DFT results

Calculations on Al5As4Sb (space group Cm) with HSE12 yield a computed widest gap near the Fermi level of 1.963 eV and a computed gap between filled and empty levels of 1.963 eV. Calculations on a (010) slab of chromic oxide (space group Immm, no. 71) (3.9 Å slab) with SOGGA (remark: not the ground state) yield a surface energy of 1.04 J/m². With GGA-PBEsol, we obtain for a (100) slab of Y2MnAsO8 (space group I-4m2, no. 119) (7.1 Å slab) a surface energy of 0.56 J/m². With r²SCAN, we obtain for the (110) surface of Ir3Ni (space group P4/mmm) (5.7 Å film) a mean distance to the nearest neighbour of 2.543 Å, a distance between the film's outermost nuclei of 3.674 Å and a shortest distance between two atoms of 2.494 Å. With DFT-LDA, we obtain for AuSnSb (gold tin antimonide) (space group P213, no. 198) a density of states within about 0.4 eV of the Fermi level of 0.433 states/eV per atom. With r2SCAN+rVV10, we obtain for CoCuF6 (cobalt copper fluoride) (space group R-3, no. 148) (remark: doubtful) a largest spin moment on one atom of 3.018 μB. Calculations on ordered AlP0.4Sb0.6 (space group Imm2, no. 44) with MACE-MPA-0 (machine-learned potential) yield a lowest optical phonon at the zone centre (negative if imaginary) of 57.71 cm⁻¹. With HSE12s, we obtain for a neutral Sc vacancy in Y3ScIr4 (space group P4/mmm) (32-atom cell) (remark: doubtful) a density of states within about 0.4 eV of the Fermi level of 0.296 states/eV per atom. With vdW-DF3-opt2, we obtain for the (110) surface of NbRhCuIn (space group F-43m) (6.7 Å film) a computed band gap of 0.00 eV. Calculations on RuFeIrSi (ruthenium iron iridium silicide) (space group F-43m, no. 216) with GGA-PBEsol yield a lattice constant a of 5.874 Å. With GGA-PBEsol, we obtain for S_C (site 3 of 3) in TaNb5C6 (tantalum niobium carbide) (space group R32, no. 155) (substituted fraction x = 1/12) a substitution energy of 0.64 eV. With DFT-LDA, we obtain for the (11-20) surface of Ti2WMoC4 (space group R3m) (4.6 Å film) a density of states within about 0.2 eV of the Fermi level of 0.509 states/eV per atom. With r²SCAN, we obtain for Br substituting for S (site 4 of 4) in Ta2WMoS8 (space group Imm2) (1 in 16) (remark: doubtful: it includes the strain energy of another functional's geometry) a substitution energy of 1.07 eV. Calculations on a (100) slab of D023 MgAg3 (6.1 Å slab) with r2SCAN+rVV10 yield a density of states within about 0.2 eV of the Fermi level of 0.327 states/eV per atom. With TM, we obtain for the (100) surface of BaAg2Zn2 (space group I4/mmm) (9.4 Å film) a density of states within about 0.2 eV of the Fermi level of 0.485 states/eV per atom. With HSE, we obtain for a neutral Y-on-Sc antisite in YScAgCu (space group P4mm) (32-atom cell, from the pure elements) (remark: doubtful: it includes the strain energy of another functional's geometry) a formation energy of 0.13 eV. With r2SCAN+SOC, we obtain for the Ag-Al compound AgAl7 (space group P4/mmm, no. 123) (remark: doubtful) a density of states within about 0.4 eV of the Fermi level of 0.341 states/eV per atom. Calculations on Mo_Ti× in TiMoSe4 (titanium molybdenum selenide) (space group Cm, no. 8) (relative to the pure elements, supercell of 36 atoms) with PET-MAD-S 1.6 (machine-learned potential) (remark: doubtful: it includes the strain energy of another functional's geometry) yield a formation energy of 0.83 eV. With GGA-PBEsol, we obtain for Ru2CoNi3 (space group P3m1) a volume of 11.6 Å³ per atom. With r²SCAN, we obtain for a (001) film of ZrGe3 (about 10 Å thick, with Sc for the outermost Zr) a density of states within about 0.2 eV of the Fermi level of 0.397 states/eV per atom. With HISS, we obtain for a (11-20) slab of Al4NP3 (space group R3m, no. 160) (9.2 Å slab) a computed band gap of 2.12 eV. Calculations on CaMgSn (space group P4/nmm) with GGA-PBEsol yield a density of states within about 0.4 eV of the Fermi level of 0.246 states/eV per atom. With HSE12, we obtain for a (001) slab of Pb2CdS3 (lead cadmium sulfide) (space group Cmcm, no. 63) (8.7 Å slab) an electron affinity of 3.04 eV. With PBEsol+DMFT, we obtain for Cu substituting for Mn in MnIn2GeO6 (space group R3) (1 in 4) a largest lasting moment of a d shell in the paramagnet of 4.822 μB and a largest instantaneous moment of a d shell of 4.839 μB. Calculations on a (11-20) slab of Ti4InGeC2 (space group P-6m2, no. 187) (7.7 Å slab) with HSE yield a computed band gap of 0.00 eV. With N12-SX, we obtain for a neutral In vacancy (site 4 of 4) in In4GaAl3N8 (space group Pm) (32-atom cell) (remark: doubtful: the moment doesn't fit the electron count, so bands are partly filled on this k-mesh) a computed widest gap near the Fermi level of 0.527 eV, a computed gap between filled and empty levels of 0.000 eV, a net spin moment of the cell of 2 μB and a largest spin moment on one atom of 0.580 μB. Calculations on the (100) surface of RuCo2CuAl4 (space group I4/mmm) (3.9 Å film) with PET-OMat-S (machine-learned potential) yield a surface energy of 1.93 J/m². Calculations on Mo substituting for W in Nb2WTiSi4 (space group Pmm2) (1 in 4) with optPBE-vdW yield a density of states within about 0.4 eV of the Fermi level of 0.550 states/eV per atom. With r²SCAN, we obtain for a (11-20) slab of Ru-Co-Ni compound RuCo2Ni (space group P-6m2, no. 187) (5.1 Å slab) a mean distance to the nearest neighbour of 2.418 Å, a distance between the film's outermost nuclei of 3.916 Å and a shortest distance between two atoms of 2.378 Å. With GGA-PBEsol, we obtain for v_Bi× in Cu3BiS4 (copper bismuth sulfide) (space group I-42m, no. 121) (supercell of 32 atoms) a density of states within about 0.4 eV of the Fermi level of 0.684 states/eV per atom. Calculations on Be_Ge× in BeGePAs (space group Cc, no. 9) (supercell of 40 atoms) with HSE yield a computed widest gap near the Fermi level of 1.243 eV and a computed gap between filled and empty levels of 0.000 eV. Calculations on N_P× (site 2 of 5) in Ga5AlNP5 (space group Pm, no. 6) (supercell of 24 atoms) with DD-r2SCANH yield a computed widest gap near the Fermi level of 1.023 eV and a computed gap between filled and empty levels of 1.023 eV.